First-principles data

At the DFT (r2SCAN) level, an O atom (neighbours Ga at 1.84 Å (which has 5 O), Zn at 2.01 Å (4 O), In at 2.13 Å (6 O), In at 2.30 Å (5 O); 3.32 Å from the defect) at an O vacancy holding one H (charge -1; as H on metal; the missing O was bonded to 2 In and 1 Ga; nearest metals Ga at 1.7 Å, In at 1.8 Å, In at 2.2 Å, Ga at 3.3 Å and Zn at 3.5 Å) in amorphous InGaZnO4 (cooled at 3 K/ps) (remark: not checked against measurements; a learned potential made the glass; it may ionize in a larger cell; metals trap two of the electrons, and in HSE06 such forms are almost never as stable as charge +1; without the cell's charged background, about 0.2 eV higher per unit of positive charge; with the core hole its sign may differ) shows an initial-state ΔBE(O 1s) vs. the O mean in the defect-free film of -0.06 eV and an initial-state contribution to the O 1s binding energy shift, referenced to the same atom with no defect present of -0.42 eV.